Compound & Case & Method & Remark & Result \\
\hline
clean NiAl(110) & N atom (in a molecule with no bond to the surface; bonded to 2 C and Ta; N-C 1.45 Å, N-Ta 1.97 Å) of intact adsorbed Ta(NMe2)5, adsorbed at an areal density of 1.08/nm² & PBEsol ΔSCF on r2SCAN+rVV10 geometries & its lab check passed, but had no case like this; the hole is probably overscreened in this small cell; a charge-transfer final state, so the main line may lie higher & BE(N 1s) relative to the Fermi edge with single-line experimental calibration 398.87 eV \\
diamond (C) & Nb substitutional, charge 0, spin 1/2, about D2d symmetry, nucleus: C with 4 C at 1.49 to 1.56 Å, 2.6 Å from the atom with the most spin, mean of 8 alike & DD-PBE0 on HSE06 geometries & - & ¹³C isotropic hyperfine parameter a_iso 36.6 MHz; dipolar part of the ¹³C hyperfine interaction, (A∥ − A_iso)/2 1.85 MHz; integrated spin magnetization in the atom's Voronoi volume 0.017 electrons \\